Simulation summary

According to r²SCAN+rVV10, zinc blende GaP has a formation energy from the elements of -0.51 eV atom⁻¹. In experiments on it, the formation enthalpy is -101 kJ/mol.
According to DFT (r2SCAN), the point defect N_i in Zr5Al3C in #193 has a single-atom nitrogen binding energy in the host of 2.24 eV, a partial atomic volume of a single added N atom of 1.7 Å^3 and a net cell magnetic moment change ΔM for one added N atom of 0.00 μB.
According to DFT (r2SCAN), hexagonal Mn5Si3 has a crystal elongation from the Wulff construction of 1, a flatness of the equilibrium crystal habit of 1.2, a percentage of total facet area from the dominant form in the equilibrium morphology of 35 %, a mean surface energy of the equilibrium morphology of 1.907 J m-2, an E_f of a 5 nm nanoparticle of -0.193 eV atom⁻¹ and a sphericity of the Wulff shape of 0.97.
According to DFT (r2SCAN), a (310)-oriented surface of Lu3TlC in #221 has a surface energy of 1.73 J m-2.